DFT results

Compound, Space group, System, Functional, d(N–O) at the defect [Å]
HfO2 (hafnium oxide), Pca21, "La_Hf–N_O complex, charge state +1, 3-fold coordinated O site, C1 symmetry", HSE06 at r²SCAN's lattice, 1.372